With PBEsol, we obtain for intermetallic CoAu₃ (Pm-3m, cubic) (remark: not the ground state) a net moment of 0.47 μB/atom.